DFT results

Compound  Space group  Case  Theory  Remark  Result
Pb4S3Te  C2/m  -  hybrid DFT (HSE06)  -  computed energy gap 0.97 eV
Y₃Tl  Pm-3m  (111)-plane biaxial strain: +1.5%  TPSS  -  cell volume per atom 28.9 A^3/atom
Fe₂Au₅Si  Pbam  -  DFT (PBEsol)  not the ground state  cell volume per atom 15.5 A^3/atom
YNb2Al4  I4/mmm  -  DFT (PBEsol)  -  softest optical mode frequency at q = 0 (negative if unstable) 129.9 cm^-1